Crystal  System  Functional  Remark  Reaction energy of ligand uptake [eV]
α-AlF₃(01-12) at its fivefold-coordinated site  reaction Al(SCH3)2* + F* + CH3SH(g) → Al(SCH3)3* + HF(g) at a top Al atom (originally bonded to 5 F), 1.92 nm² cell  RPBE//r2SCAN+rVV10  not checked against measurements; a state may be metastable  1.96
(-111) HfF₄  reaction Hf(C2H5)2* + F* + Zn(C2H5)2(g) → Hf(C2H5)3* + ZnF(C2H5)(g) at a top Hf atom (originally bonded to 6 F), 1.78 nm² cell  r2SCAN+rVV10  not checked against measurements  1.88
fluorinated monoclinic ZrO₂(-111) surface at a F coverage of 18.0 nm⁻²  reaction Zr* + F* + Hacnac(g) → Zr(acnac)* + HF(g) (acnac = 4-iminopent-2-en-2-olate) at a top Zr atom (originally bonded to 6 F; already out on the surface, 6.4 Å from its lattice site), in a rebuilt form of the surface, 1.33 nm² cell  rev-vdW-DF2//r2SCAN+rVV10  not checked against measurements; includes a rearrangement of the surface; the surface has many rebuilt forms, and lower ones may exist; the surface is metastable, as it has a lower form  -0.73
fluorinated α-Al₂O₃(0001), θ(F) = 10.2 nm⁻²  reaction Al* + F* + HCl(g) → AlCl* + HF(g) at a top Al atom (originally bonded to 3 F and 3 O), in a rebuilt form of the surface, 1.37 nm² cell  r2SCAN+rVV10  not checked against measurements; the surface has many rebuilt forms, and lower ones may exist  0.02
sixfold-coordinated site on ScF₃(100)  reaction Sc* + F* + Si(CH3)3(OCH3)(g) → Sc(OCH3)* + SiF(CH3)3(g) at a top Sc atom (originally bonded to 6 F), 1.62 nm² cell  ωB97M-V//r2SCAN+rVV10  not checked against measurements  -0.25
fluorinated bixbyite Y₂O₃(111) with 3.1 F/nm²  reaction Y(OCH3)2* + F* + CH3OH(g) → Y(OCH3)3* + HF(g) at a top Y atom (originally bonded to 3 O and 3 F), 1.94 nm² cell  HSE06-D3(BJ)//r2SCAN+rVV10  not checked against measurements  0.49